[RPBE//rev-vdW-DF2] the reaction SiH4* → SiH3* + H* on Ir(211) precovered with 1.6 acac per nm², 1.82 nm² cell, acac: acetylacetonate (remark: not checked against measurements; the layer rearranges into a lower form than its reference; it may split as it lands; a bond is so stretched that an adsorbate may be little more than its pieces; the layer rearranges into a higher form than its reference, and a lower one may exist; an adsorbed state may be short-lived; the layer has a lower arrangement that the search missed; the search may have missed a lower arrangement of the layer): reaction energy (each species adsorbed separately) = -2.53 eV